First-principles data

Task: estimate the r²SCAN result for LiNi5O6 (space group C2/m, monoclinic).
Answer: formation energy -1.29 eV per atom

Task: estimate the r²SCAN result for Sc4Ir3Tl2 (space group I4/mmm, tetragonal).
Answer: volume 19.5 Å³ per atom

Task: estimate the HSE result for Mg2ZnCrN4 (space group I-42m, tetragonal).
Answer: calculated band gap 1.92 eV

Task: estimate the HSE result for Ba3Al4O9 (space group P6322, hexagonal).
Answer: calculated least direct gap 5.11 eV, density 4.16 g/cm³ and energy above competing phases 20 meV/atom

Task: estimate the r²SCAN result for Y2CrB6 (space group Pbam, orthorhombic).
Answer: formation energy -0.64 eV per atom

Q: What does r2SCAN+rVV10 give for ZnBeTe2(11-20) surface (space group R3m, rhombohedral)?
A: The ionization energy is 5.42 eV.

Task: estimate the r²SCAN result for K3RhHfSb3F24 (space group Pmm2, orthorhombic) (remark: the magnetic order is undecided).
Answer: magnetic moment 0.09 μB per atom

Q: What does r²SCAN give for Sr11Pb4Ti10O35 (space group P1, triclinic)?
A: The volume is 13.1 Å³ per atom.